DFT results

Q: What does r2SCAN ΔSCF on r2SCAN+rVV10 geometries give for an O atom (bonded to N and Hf of the surface) of adsorbed atomic O on aminated m-HfO<sub>2</sub>(001) with 3.8 bridging NH<sub>2</sub>/nm² and 3.8 bridging OH/nm² (surface concentration Γ = 0.95 nm⁻²) (remark: its lab check passed, but had no case like this; the surface is metastable, as it has a lower form; at best metastable, as a reacted form is lower; a bond of the surface opens)?
A: The core-level O 1s binding energy (from the vacuum level of the adsorbate-free surface, calibrated to one measured line) is 535.71 eV, the core-level O 1s binding-energy shift (relative to the substrate's own line) is 1.00 eV, the initial-state part of the O 1s shift (relative to the substrate's own line) is 0.06 eV and the final-state (screening) part of the O 1s shift (relative to the substrate's own line) is 0.94 eV.